{"formula": "amorphous In-Ga oxide (In:Ga = 1:5)", "case": "14 O atoms (those within 4 Å of the defect) at an O vacancy holding one H (charge -1; as H on metal; the missing O was bonded to 1 In and 2 Ga; nearest metals Ga at 1.4 Å, Ga at 1.6 Å, In at 2.4 Å, Ga at 2.8 Å and Ga at 3.4 Å)", "xc": "r²SCAN", "remark": "not checked against measurements; a learned potential made the glass; metals trap two of the electrons, and in HSE06 such forms are almost never as stable as charge +1; without the cell's charged background, about 0.2 eV higher per unit of positive charge", "mean initial-state chemical shift in O 1s binding energy with respect to the same sites in the defect-free host [eV]": -0.06}
{"formula": "amorphous In-Ga oxide (In:Ga = 3:1)", "case": "17 O atoms (those within 4 Å of the defect) at an O vacancy holding two H (charge 0; as two H on metals; the missing O was bonded to 3 In and 1 Ga; nearest metals Ga at 2.1 Å, In at 2.2 Å, In at 2.2 Å, In at 2.3 Å and In at 3.6 Å)", "xc": "r²SCAN", "remark": "not checked against measurements; a learned potential made the glass", "mean initial-state chemical shift in O 1s binding energy with respect to the same sites in the defect-free host [eV]": 0.01}